According to RPBE//r²SCAN+rVV10, the reaction Si (adatom) + In (top layer) → Si (top layer) + In (adatom) (incorporation of an adatom) on clean InAs(110) (1.57 nm² cell) (remark: not checked against measurements) has an incorporation energy E_inc, negative for favourable incorporation of -1.29 eV.